compound & symmetry & theory & result \\
\hline
Ba2GeTe4 & P21/m & HSE06 & calculated Eg 1.24 eV \\
HfTi2SiO8 & Cmm2 & LDA & orientationally averaged effective hole mass (harmonic average) 2.151 mₑ \\
TaAsO5 & P4/nmm & PBEsol & lowest zone-centre optic mode frequency (negative when imaginary) -62.75 1/cm; direction-averaged optical dielectric constant 4.412; mean long-wavelength refractive index 2.101; ne − no 0.063 \\
UCdNAs & R-3m & r²SCAN & calculated Eg 0.00 eV \\